Computed values

compound  space group  system  experiment  method  result
Ba5Bi3O11  Amm2  -  -  r²SCAN+rVV10  density 7.15 g/cm³; energy above competing phases 78 meV/atom; cohesive energy 4.78 eV/atom; states at Fermi level 0.04 per eV per atom
PrPa2O6  P-3m1  -  -  r2SCAN  density 9.27 g/cm³; energy above competing phases 3 meV/atom; states at Fermi level 0.31 per eV per atom
lanthanum orthoantimonate (LaSbO4)  P21/c  no spin  -  r2SCAN  density 4.66 g/cm³; cohesive energy 5.38 eV/atom
HfV3O9  Cc  -  -  r²SCAN+U  density 3.61 g/cm³; energy above competing phases 51 meV/atom
Cd4BeIn2Te8  I-4m2  -  -  r²SCAN+rVV10  density 5.75 g/cm³; energy above competing phases 26 meV/atom; cohesive energy 2.77 eV/atom
AuBi3  R-3m  -  -  r²SCAN+rVV10  density 11.80 g/cm³; energy above competing phases 41 meV/atom; cohesive energy 2.82 eV/atom; states at Fermi level 0.47 per eV per atom
lithium zinc thiophosphate (LiZnPS4)  I-4  -  -  r2SCAN  density 2.57 g/cm³; energy above competing phases -11 meV/atom; cohesive energy 3.40 eV/atom
NaInP2Se6  Fdd2  -  -  r2SCAN  density 3.87 g/cm³; energy above competing phases -8 meV/atom; cohesive energy 3.06 eV/atom
LaCoSi3  I4mm  -  -  r2SCAN  density 5.58 g/cm³; energy above competing phases -3 meV/atom; states at Fermi level 0.37 per eV per atom
LaTiN2  R-3m  -  -  r2SCAN  density 6.88 g/cm³; energy above competing phases 194 meV/atom; cohesive energy 6.09 eV/atom; states at Fermi level 0.30 per eV per atom
CuGaO3  C2/m  -  -  r²SCAN+U  density 5.59 g/cm³; energy above competing phases 235 meV/atom
Ca2ZnSi  Amm2  -  -  r2SCAN  density 2.87 g/cm³; energy above competing phases 51 meV/atom; cohesive energy 3.01 eV/atom; states at Fermi level 0.40 per eV per atom
inverse spinel MgGa2O4  Imma  -  MgGa2O4 (spinel, Fd-3m): density = 5.298 g/cm³ (X-ray density)  r²SCAN+rVV10  density 5.39 g/cm³; energy above competing phases 6 meV/atom; cohesive energy 5.20 eV/atom
Li3PrS3  R-3  -  -  r2SCAN  density 2.93 g/cm³; energy above competing phases 28 meV/atom
ZnFe2Sb2O8(OH)2  P21/c  -  -  r²SCAN+U  density 4.75 g/cm³; energy above competing phases 174 meV/atom
Mn5Ga2Si  I4/mmm  -  -  r2SCAN  density 7.15 g/cm³; energy above competing phases 47 meV/atom; cohesive energy 3.52 eV/atom; states at Fermi level 0.45 per eV per atom
tin sesquiselenide (Sn2Se3)  P-3m1  -  -  optB86b-vdW  density 6.00 g/cm³; energy above competing phases 1 meV/atom; states at Fermi level 0.39 per eV per atom
Mn3SiN  I4/mcm  -  -  r2SCAN  density 6.02 g/cm³; energy above competing phases 123 meV/atom; cohesive energy 4.24 eV/atom; states at Fermi level 0.48 per eV per atom
Sr5P8  C2/m  -  -  r²SCAN+rVV10  density 3.42 g/cm³; energy above competing phases 5 meV/atom; cohesive energy 4.00 eV/atom
CaGa2P2  P63/mmc  -  density = 3.853 g/cm³ (hexagonal, single crystal, 200 K, X-ray density)  rev-vdW-DF2  density 3.81 g/cm³; energy above competing phases -43 meV/atom
normal spinel magnesium indium oxide  -  -  -  r²SCAN+rVV10  density 5.95 g/cm³; energy above competing phases 45 meV/atom; cohesive energy 4.83 eV/atom
ZrNb3C4  I4/mmm  -  -  r2SCAN  density 7.45 g/cm³; energy above competing phases 20 meV/atom; cohesive energy 7.66 eV/atom; states at Fermi level 0.34 per eV per atom
Sc5Ge2Se2  Cmce  -  -  r2SCAN  density 4.93 g/cm³; energy above competing phases 75 meV/atom; cohesive energy 4.94 eV/atom; states at Fermi level 0.59 per eV per atom
ScVP  Pnma  -  -  r2SCAN  density 4.62 g/cm³; energy above competing phases 8 meV/atom; cohesive energy 5.20 eV/atom; states at Fermi level 0.51 per eV per atom